Nb2SnB2 in P-6m2 was studied in PBE, where its formation energy equals -0.54 eV/atom.
Within HSE06, Fr2NaAcCl6 in R-3 is found to have a computed band gap of 6.21 eV.
PmMg15Pb8 in F-43m was studied in r2SCAN, where its density equals 5.48 g/cm³, its energy above competing phases equals 42 meV/atom and its states at Fermi level equals 0.22 per eV per atom.
HoZn2 in Imma was studied in PBE, where its formation energy equals -0.40 eV/atom.
Eu(OH)I2 in P21/m was studied in r2SCAN (remark: the magnetic order is undecided), where its largest atomic moment equals 6.29 μB, its magnetisation equals 0.52 T, its size of the spin polarisation at Fermi level equals 93 % and its lead of parallel spins over the best other order equals 4 meV per magnetic atom.
BeSbF5 in P4/n was studied in r2SCAN+rVV10, where its net magnetic moment equals 0.00 μB/atom.
Within r2SCAN+rVV10, K3AsTe4 in Pnma (remark: the crystal is unstable) is found to have an energy given off on taking up O2 of 6.23 eV per molecule.
Within r2SCAN, Zr2Si in I4/mmm is found to have a net magnetic moment of 0.00 μB/atom.
Within PBE, CrTiOCl7 in Fmm2 is found to have a density of 1.44 g/cm³, an energy above competing phases of 2 meV/atom and a cohesive energy of 3.65 eV/atom.
Within r2SCAN, LuOF in P4/nmm is found to have a volume of 13.2 Å³/atom.
Within PBE, La2HgMnO6 in P21/c is found to have a net magnetic moment of 0.00 μB/atom.
Within r2SCAN+D4, Li2(H2PO4)2·H2O in P1 is found to have a computed least direct gap of 6.37 eV.
Li5TlO3 in P3m1 was studied in r2SCANh, where its computed band gap equals 2.25 eV.
Within r2SCAN+rVV10, Be3O2F2 in Pmc21 is found to have a net magnetic moment of 0.00 μB/atom.
Within r2SCAN+U+rVV10, CdMnWI7 in C2/m is found to have a formation energy of -0.52 eV/atom.
Within r2SCAN+U, CuTiF6 in P4/mmm is found to have a formation energy of -2.82 eV/atom.